PBEsol on HSE06 geometries run on monoclinic ZrO2, Nb-on-Zr substitution complexed with an O-site vacancy, charge -1, spin 1, on the O site with 4 Zr at a mean 2.21 Å, about C1 symmetry, nucleus: Zr with 6 O at 2.08 to 2.20 Å, 3.31 Å from the atom with the most spin (remark: not checked against measurements) finished: quadrupole interaction constant eQV_zz/h for zirconium-91 = -39.8 MHz